Simulation summary

polar orthorhombic (Pca21) ZrO2 with Sc on 3.12% of the cation sites and H on 1.56% of the anion sites (stress-free, one quasi-random Zr31ScO63H cell) was studied in r²SCAN (remark: not checked against measurements), where its Hill-averaged bulk modulus equals 204 GPa and its Hill-averaged shear modulus equals 105 GPa. polar orthorhombic (Pca21) ZrO2 with Sc on 6.25% of the cation sites and H on 3.12% of the anion sites (stress-free, Zr30Sc2O62H2 SQS supercell, one configuration) was studied in r²SCAN (remark: not checked against measurements), where its Hill-averaged bulk modulus equals 201 GPa and its Hill-averaged shear modulus equals 103 GPa.